We ran PBEsol on Cd4SSe2Te (I-42m) and found that its lowest ω$_{opt}$(Γ) (< 0 if imaginary) is 40.32 1/cm. When Ir$_2$Ni$_8$Zn (C2/m) is calculated with PBEsol, the lowest ω$_{opt}$(Γ) (< 0 if imaginary) is 119.7 1/cm. We ran PBEsol on CaLaInGa (F-43m) and found that its lowest ω$_{opt}$(Γ) (< 0 if imaginary) is 97.12 1/cm. We ran PET-MAD-S 1.6 (machine-learned potential) on BaZn2AlSn (I4mm) and found that its lowest ω$_{opt}$(Γ) (< 0 if imaginary) is 32.24 1/cm. We ran PBEsol on Ti2CoAl (R3m) and found that its lowest ω$_{opt}$(Γ) (< 0 if imaginary) is 100.4 1/cm. We ran EAM (force field) on WFe5Al4 (P4/mmm) and found that its lowest ω$_{opt}$(Γ) (< 0 if imaginary) is 57.80 1/cm. When Ag$_5$BiTe$_6$ (C2/m) is calculated with MACE-MPA-0 (machine-learned potential), the lowest ω$_{opt}$(Γ) (< 0 if imaginary) is 15.27 1/cm. We ran PBEsol on NbRu$_3$Ge$_2$ (P4/mmm) and found that its lowest ω$_{opt}$(Γ) (< 0 if imaginary) is 87.38 1/cm. We ran PBEsol on MgTiAu$_4$ (Cmmm) and found that its lowest ω$_{opt}$(Γ) (< 0 if imaginary) is 28.68 1/cm. We ran PET-OMat-S (machine-learned potential) on ordered RhIn$_{0.2}$Al$_{0.8}$ (P4/mmm) and found that its lowest ω$_{opt}$(Γ) (< 0 if imaginary) is 58.45 1/cm. When La$_2$PdCuGe$_2$ (P-6m2) is calculated with PBEsol, the lowest ω$_{opt}$(Γ) (< 0 if imaginary) is 22.39 1/cm. When La$_3$Ga$_2$Ge$_4$ (C2/m) is calculated with PBEsol, the lowest ω$_{opt}$(Γ) (< 0 if imaginary) is 58.42 1/cm. We ran PBEsol on ZrTi2VN4 (R-3m) and found that its lowest ω$_{opt}$(Γ) (< 0 if imaginary) is 151.7 1/cm. We ran MEAM (force field) on Pd13Ni2 (P-1) and found that its lowest ω$_{opt}$(Γ) (< 0 if imaginary) is 84.51 1/cm. We ran PET-MAD-S 1.6 (machine-learned potential) on Ta$_2$NbSiC$_4$ (P3m1) and found that its lowest ω$_{opt}$(Γ) (< 0 if imaginary) is 79.99 1/cm. When CsTl2NbTe4 (I-42m) is calculated with SevenNet-l3i5 (machine-learned potential), the lowest ω$_{opt}$(Γ) (< 0 if imaginary) is 14.37 1/cm. We ran PET-OMat-S (machine-learned potential) on Ta$_2$MoFe (Fm-3m) and found that its lowest ω$_{opt}$(Γ) (< 0 if imaginary) is 156.1 1/cm. We ran PBEsol on Al6P5Sb (C2) and found that its lowest ω$_{opt}$(Γ) (< 0 if imaginary) is 93.35 1/cm. When ordered ZrS$_{0.5}$Se$_{1.5}$ (Pmn2$_1$) is calculated with rVV10, the lowest ω$_{opt}$(Γ) (< 0 if imaginary) is 19.32 1/cm. We ran PBEsol on Pd$_2$ZnIn$_2$ (P4/mbm) and found that its lowest ω$_{opt}$(Γ) (< 0 if imaginary) is 58.06 1/cm. We ran PET-OMat-S (machine-learned potential) on ScAlGe (I4/mmm) and found that its lowest ω$_{opt}$(Γ) (< 0 if imaginary) is 103.3 1/cm. We ran r2SCAN on AgSn$_2$Bi (Cmcm) and found that its lowest ω$_{opt}$(Γ) (< 0 if imaginary) is 17.56 1/cm. When Ba$_2$Pt (R-3m) is calculated with SevenNet-l3i5 (machine-learned potential), the lowest ω$_{opt}$(Γ) (< 0 if imaginary) is 60.89 1/cm. We ran rVV10 on Co$_2$AsTe$_2$ (P6$_3$/mmc) and found that its lowest ω$_{opt}$(Γ) (< 0 if imaginary) is 26.01 1/cm. We ran PET-OMat-S (machine-learned potential) on V$_4$InC$_2$As (P-6m2) and found that its lowest ω$_{opt}$(Γ) (< 0 if imaginary) is 80.81 1/cm. When Pt$_5$Cu$_6$Zn (Immm) is calculated with PBEsol, the lowest ω$_{opt}$(Γ) (< 0 if imaginary) is 75.69 1/cm. When CaNi$_2$In$_2$ (I4/mmm) is calculated with PBEsol, the lowest ω$_{opt}$(Γ) (< 0 if imaginary) is 100.1 1/cm. When ScHfRuCo (P4mm) is calculated with r2SCAN, the lowest ω$_{opt}$(Γ) (< 0 if imaginary) is 116.1 1/cm. We ran PBEsol on Si$_3$CSn$_2$ (Cm) and found that its lowest ω$_{opt}$(Γ) (< 0 if imaginary) is 69.49 1/cm. When AuAlS$_2$ (P2/c) is calculated with PBEsol, the lowest ω$_{opt}$(Γ) (< 0 if imaginary) is 47.08 1/cm. When Sc3TiIr4 (P4/mmm) is calculated with PET-MAD-S 1.6 (machine-learned potential), the lowest ω$_{opt}$(Γ) (< 0 if imaginary) is 57.16 1/cm. When AgCuNiSn (R-3m) is calculated with PET-OMat-S (machine-learned potential), the lowest ω$_{opt}$(Γ) (< 0 if imaginary) is 53.53 1/cm.